Simulation summary

DFT-HSE06 run on vacancy on the Ga site near the interface of SiO2 and GaN (1-100), 6.2 Å into the GaN from interface 2, site bonded to 4 N (remark: one site in one model; a broken-symmetry spin state; this method missed its lab check) finished: disproportionation energy U_eff for 2 D^q → D^(q+1) + D^(q−1), q = 0 = 0.69 eV
HISS run on carbon interstitial (C_i) in the vicinity of the SiO2–4H-SiC(1-100) interface, 4H-SiC, 2.4 Å in from interface 1, coordinated by 1 C and 2 Si when charged +2 and by 1 C and 3 Si when charged -2 (remark: one site in one model; the defect moves or rebonds away from this site; its depth differs with its charge; the same calculation in HSE06 missed its lab check) finished: disproportionation energy U_eff for 2 D^q → D^(q+1) + D^(q−1), q = +1 = 0.76 eV, disproportionation energy U_eff for 2 D^q → D^(q+1) + D^(q−1), q = 0 = 1.07 eV, disproportionation energy U_eff for 2 D^q → D^(q+1) + D^(q−1), q = -1 = 0.53 eV
TASK run on substitutional N on an O site near the amorphous HfO2/amorphous SiO2 interface, interface 1, depth 0.7 Å into a-HfO2, CN(Hf) = 1, CN(Si) = 1 (remark: one site in one model; not converged with the cell's size; the same calculation in HSE06 missed its lab check) finished: disproportionation energy U_eff for 2 D^q → D^(q+1) + D^(q−1), q = +2 = 1.22 eV, disproportionation energy U_eff for 2 D^q → D^(q+1) + D^(q−1), q = +1 = 0.63 eV
DFT-HSE06 run on a Si vacancy near the interface of SiO2 on Si(111), 4.9 Å into the Si from interface 1, at a site bonded to 4 Si (remark: one site in one model; a nearby site is lower; a lower state of another sort isn't counted; the defect moves or rebonds away from this site; this method missed its lab check) finished: disproportionation energy U_eff for 2 D^q → D^(q+1) + D^(q−1), q = -1 = 0.35 eV